First-principles data

## Hf2PtS2Se4 [P3m1]
DFT-HSE06 results
m_e*: 0.55 m₀

## AsB3PSb [P3m1]
DFT-r2SCAN results
m_e*: 0.32 m₀

## AlAuHf [F-43m]
WC results
m_e*: 0.30 m₀

## AlAs2Ga4P3 [R3m]
DFT-r2SCAN results
remark: doubtful
m_e*: 0.20 m₀